Calculated properties

At the HSE06 hybrid DFT level, Mg2AuAg (Fm-3m) (remark: doubtful: it includes the strain energy of another functional's geometry) shows a ΔHf of -0.4 eV/atom. According to DFT-LDA, intermetallic Ag₇Al (I4/mmm, #139) (remark: doubtful: it includes the strain energy of another functional's geometry) has a ΔHf of 0.0 eV/atom. According to r2SCAN+D3(BJ), Ag3Ga2AlSe6 (I-4) (remark: doubtful: it includes the strain energy of another functional's geometry) has a ΔHf of -0.6 eV/atom. According to PET-OMat-S (machine-learned potential), iron zirconium germanide (Fe₆ZrGe₄) (R-3m, #166) (remark: not the ground state) has a ΔHf of -0.2 eV/atom. At the r2SCAN meta-GGA level, intermetallic SrPtGa (P-6m2, #187) shows a ΔHf of -0.9 eV/atom. At the N12 level, lithium tin lead iodide (Li₄SnPbI₈) (P-1, #2) (remark: doubtful: it includes the strain energy of another functional's geometry) shows a ΔHf of -0.9 eV/atom. According to DFT (PBEsol), intermetallic La₂AgAuGa₄ (Amm2, #38) has a ΔHf of -0.6 eV/atom. At the DFT (PBEsol) level, FeN2 (Pnnm) shows a ΔHf of 0.0 eV/atom. At the r2SCAN+SOC level, Pb2CdSSe2 (I4mm) (remark: doubtful: it includes the strain energy of another functional's geometry) shows a ΔHf of -0.6 eV/atom. At the r2SCAN meta-GGA level, Rb₄O₈ICl₃ (Imm2, #44) shows a ΔHf of -0.8 eV/atom. At the MS0 level, AgInBaSSe₂ (Cmcm, #63) (remark: doubtful: it includes the strain energy of another functional's geometry) shows a ΔHf of -1.0 eV/atom. According to PET-OMAD-S (machine-learned potential), ordered ScTe₂.₅S₀.₅ (Cm, #8) (remark: doubtful: it includes the strain energy of another functional's geometry) has a ΔHf of -0.8 eV/atom. At the DFT (PBEsol) level, hafnium niobium molybdenum nitride (HfNb₃Mo₂N₆) (P3m1, #156) shows a ΔHf of -1.0 eV/atom. According to r2SCAN+D3(BJ)-ATM, Ti₂HfGeO₈ (Immm, #71) has a ΔHf of -3.0 eV/atom. According to r2SCAN+rVV10, Sn₂Ta₂TiZrTe₁₂ (P1, #1) (remark: doubtful: it includes the strain energy of another functional's geometry) has a ΔHf of -0.5 eV/atom. At the DFT-LDA level, Cu3AgAu4O8 (Pm) (remark: doubtful: it includes the strain energy of another functional's geometry) shows a ΔHf of -0.3 eV/atom.